Calculations on SrFe2(SeO3)4 [P2/m] with r2SCAN+U yield a V_zz at the Sr nucleus of 2.41 ×10²¹ V/m², a Sr-site field-gradient asymmetry parameter of 0.94, a Sr quadrupolar coupling constant C_Q (absolute value) of 17.8 MHz and a highest nuclear quadrupole resonance frequency of strontium of 2.74 MHz.
Calculations on FeNiPdPt [I-4m2, tetragonal] with DFT (r2SCAN) yield a V_zz at the Pd nucleus of 3.30 ×10²¹ V/m², a Pd-site field-gradient asymmetry parameter of 0.00, a Pd quadrupolar coupling constant C_Q (absolute value) of 52.6 MHz and a highest nuclear quadrupole resonance frequency of palladium of 15.8 MHz.
Calculations on KS2F9 [P-1] with r2SCAN+rVV10 yield a V_zz at the K nucleus of 0.89 ×10²¹ V/m², a K-site field-gradient asymmetry parameter of 0.97, a K quadrupolar coupling constant C_Q (absolute value) of 1.30 MHz and a highest nuclear quadrupole resonance frequency of potassium of 0.747 MHz.
With DFT (r2SCAN), we obtain for V2Fe4GeSi [P4/mmm, tetragonal] a V_zz at the Fe nucleus of -0.39 ×10²¹ V/m², a Fe-site field-gradient asymmetry parameter of 0.47, a V_zz at the Ge nucleus of -0.57 ×10²¹ V/m², a Ge-site field-gradient asymmetry parameter of 0.15, a Ge quadrupolar coupling constant C_Q (absolute value) of 2.71 MHz and a highest nuclear quadrupole resonance frequency of germanium of 0.450 MHz.
Calculations on SrZrTiIr2 [I-4m2, tetragonal] with DFT (r2SCAN) yield a V_zz at the Sr nucleus of 3.99 ×10²¹ V/m², a Sr-site field-gradient asymmetry parameter of 0.00, a Sr quadrupolar coupling constant C_Q (absolute value) of 29.4 MHz, a highest nuclear quadrupole resonance frequency of strontium of 4.90 MHz, a V_zz at the Zr nucleus of 9.91 ×10²¹ V/m² and a Zr-site field-gradient asymmetry parameter of 0.00.
Calculations on Sr2SnMoO6 [P2_1/c, monoclinic] with DFT (r2SCAN) yield a V_zz at the Sr nucleus of -5.03 ×10²¹ V/m², a Sr-site field-gradient asymmetry parameter of 0.19, a Sr quadrupolar coupling constant C_Q (absolute value) of 37.1 MHz, a highest nuclear quadrupole resonance frequency of strontium of 6.17 MHz, a V_zz at the Sn nucleus of -4.71 ×10²¹ V/m² and a Sn-site field-gradient asymmetry parameter of 0.14.
With r2SCAN+rVV10, we obtain for Na3Sr3Sb2P [P-62m, hexagonal] a V_zz at the P nucleus of -0.35 ×10²¹ V/m² and a P-site field-gradient asymmetry parameter of 0.00.
Calculations on Co2Ni5Ir [Immm, orthorhombic] with DFT (r2SCAN) yield a V_zz at the Co nucleus of -2.38 ×10²¹ V/m², a Co-site field-gradient asymmetry parameter of 0.56, a Co quadrupolar coupling constant C_Q (absolute value) of 24.2 MHz and a highest nuclear quadrupole resonance frequency of cobalt of 5.01 MHz.